## HfZr3S4Se4 (space group P3), As substituting for S (next to 1 Hf and 2 Zr), 1 in 12
LDA results
remark: doubtful: it includes the strain energy of another functional's geometry
substitutional energy: 2.44 eV

## ordered MoAs₀.₂₅P₁.₇₅ (space group P1)
r2SCAN results
calculated Eg: 0.00 eV

## RuPdFe₂Nb₁₂ (space group Fm-3)
OFR2 results
density of states N(E) averaged over approximately EF ± 0.4 eV: 0.826 states/eV per atom
formation energy referenced to the Pm-3 phases of Nb₆FeRu and Nb₆FePd: -7.727 meV per atom

## CsCl-type LaAg (space group Pm-3m), (110) surface, 10.6 Å film
HSE06 results
density of states N(E) averaged over approximately EF ± 0.2 eV: 0.803 states/eV per atom

## Sn₂HfS₂Se₄ (space group C2/m), 2D sheet, 1 layer
HLE17 results
electron affinity χ: 6.77 eV

## CuLa₃ (space group P4/mmm)
SevenNet-l3i5 (machine-learned potential) results
remark: doubtful: it relaxed to a cell whose proportions differ from the given one's by over 8%
V/N: 31.2 A^3/atom

## Ta4W (space group I4/m)
PBEsol results
calculated Eg: 0.00 eV

## Pt₃RhCa₂Si₄ (space group C222), Sr atom occupying a Ca lattice site (Sr_Ca), 1 in 6
PBEsol results
substitutional energy: 0.30 eV

## GaCu₄Y₅ (space group P4/mmm)
PET-MAD-S 1.6 (machine-learned potential) results
lowest ω_opt(Γ) (< 0 if imaginary): 40.05 cm-1

## Bi₅SbSe₃Te₆, 2D sheet
r2SCAN results
remark: doubtful
ionization potential (IP): 5.67 eV

## CsAgF3 (space group I4/mcm)
LDA results
density of states N(E) averaged over approximately EF ± 0.4 eV: 0.258 states/eV per atom

## Au₃Y₂Ca₂ (space group R-3m)
SCAN+rVV10 results
density of states N(E) averaged over approximately EF ± 0.2 eV: 0.684 states/eV per atom

## Cu₆YO₈Cl (space group Fm-3m), Ni atom occupying a Cu lattice site (Ni_Cu), 1 in 12
HSE06 results
density of states N(E) averaged over approximately EF ± 0.4 eV: 0.346 states/eV per atom

## Al (space group I4/mmm)
LDA results
density of states N(E) averaged over approximately EF ± 0.4 eV: 0.373 states/eV per atom

## chromium sulfide chloride (CrSCl) (space group Pmmn), 2D sheet, 2 layers
HSE06 results
calculated Eg: 1.83 eV

## ZnRh₄Hf₂Sc (space group R-3m)
r2SCAN results
density of states N(E) averaged over approximately EF ± 0.4 eV: 0.520 states/eV per atom

## ordered Hg₀.₅Zn₀.₅S (space group Cm)
Stillinger-Weber (force field) results
K0: 76 GPa

## CsCl-type thorium monoselenide
r2SCAN results
formation energy: -1.57 eV/atom

## Pt₅Rh₆Ta(010) surface (space group Cmmm), 11.6 Å film
MACE-MPA-0 (machine-learned potential) results
surface formation energy: 1.97 J m⁻²

## Tl₂SrO₂ (space group R-3m), 2D sheet, 3 layers
LDA results
electron affinity χ: 3.52 eV

## Ga₆ScLa (space group P4/mmm), Hg atom occupying a Ga lattice site (Hg_Ga) (next to 8 Ga and 4 La), 1 in 24
PET-OMat-S (machine-learned potential) results
substitutional energy: 0.32 eV

## InIr₈ (space group I4/mmm)
MACE-MPA-0 (machine-learned potential) results
K0: 331 GPa

## Al₈Rh₃Ru (space group Immm)
BEEF-vdW results
remark: doubtful: the cell and its end members may not have kept one structure
formation energy referenced to the I4/mmm phases of RuAl₂ and RhAl₂: 15.13 meV per atom

## NiCuIn4, (101) film, about 7 Å thick ({111} on the underlying cubic axes), with Sn for the outermost In
HSE06 results
work function: 4.35 eV